Hf4RuRh3 (I4/mmm), (100) surface, 9.0 Å film / HSE06 / density of states within about 0.2 eV of the Fermi level 0.429 states/eV per atom
Rb2As2SSe3 (#1), point defect Sn_As (site 1 of 2), 1 in 8 / r2SCAN / net spin moment of the cell 1 μB / largest spin moment on one atom 0.165 μB
Sc5MnCu4 intermetallic (#123) / HSE06 / density of states within about 0.2 eV of the Fermi level 0.549 states/eV per atom / spin polarisation near the Fermi level 1.06 % / largest spin moment on one atom 4.310 μB
In7N2PAs4 (Imm2), neutral As vacancy (site 4 of 4), 28-atom cell, from the pure elements / MACE-MPA-0 (machine-learned potential) / defect formation energy 1.5 eV